First-principles data

* molybdenum(VI) oxide (P6₃cm): r²SCAN+U theoretical density 3.91 g/cm3, formation energy ΔEcp relative to the most competing phases 9 meV per atom [experimental value: MoO3 (molybdite, Pnma): density 4.72 g/cm³ (calculated from X-ray cell)]
* W₁₄O₃₇N (Pmmm), non-spin-polarized: r²SCAN theoretical density 7.53 g/cm3, cohesive energy Ec 6.46 eV/atom, DOS at the Fermi level 0.214 per eV per atom
* Ag₃Au₃In (Ama2): r²SCAN theoretical density 13.52 g/cm3, formation energy ΔEcp relative to the most competing phases 34 meV per atom, DOS at the Fermi level 0.27 per eV per atom
* Rb2CuPd2S4 (Fmmm): r²SCAN+rVV10 theoretical density 4.44 g/cm3, formation energy ΔEcp relative to the most competing phases 34 meV per atom, cohesive energy Ec 3.78 eV/atom
* Mg4NiPt (I422): r²SCAN theoretical density 5.46 g/cm3, formation energy ΔEcp relative to the most competing phases 22 meV per atom, cohesive energy Ec 3.30 eV/atom, DOS at the Fermi level 0.26 per eV per atom
* CaIrSi₃ (I4mm): r²SCAN theoretical density 6.08 g/cm3, formation energy ΔEcp relative to the most competing phases -5 meV per atom, cohesive energy Ec 5.31 eV/atom, DOS at the Fermi level 0.37 per eV per atom
* KBa₂SrPOTe (Imm2): r²SCAN+rVV10 theoretical density 4.24 g/cm3, cohesive energy Ec 4.15 eV/atom
* PtHgSb (F4̄3m): r²SCAN+rVV10 theoretical density 12.91 g/cm3, formation energy ΔEcp relative to the most competing phases 164 meV per atom, cohesive energy Ec 3.39 eV/atom, DOS at the Fermi level 0.33 per eV per atom
* LiNb₆C₅O₂ (R3̄m): r²SCAN theoretical density 7.11 g/cm3, cohesive energy Ec 7.14 eV/atom, DOS at the Fermi level 0.25 per eV per atom
* Th2Pa2O9 (P-3m1): r²SCAN theoretical density 9.70 g/cm3, formation energy ΔEcp relative to the most competing phases 7 meV per atom, cohesive energy Ec 7.86 eV/atom
* Mg₄P₁₀Te (F4̄3m): r²SCAN theoretical density 2.47 g/cm3, formation energy ΔEcp relative to the most competing phases 244 meV per atom, cohesive energy Ec 3.14 eV/atom
* Hf₄Nb₂O₁₃ (Ima2): r²SCAN theoretical density 9.18 g/cm3, formation energy ΔEcp relative to the most competing phases 40 meV per atom, cohesive energy Ec 7.39 eV/atom